DFT results

TiSn3O8 in #71, biaxially strained by -1% in the (001) plane
functional: r²SCAN
electron band mass: 1.26 m0

Ru4CuNi in #156
functional: HSE
density of states within about 0.2 eV of the Fermi energy: 0.608 states/eV per atom

LaNiNb2O7I in #123
functional: MACE-MPA-0 (machine-learned potential)
average volume per atom: 15.8 Å³/atom

K2NiF4-type Ca2GeO4 in I4/mmm, +1.5% biaxial strain in the (001) plane, other dimensions held
functional: HSE06+BSE
index of refraction n at a wavelength of 589 nm accounting for electron-hole attraction: 2.033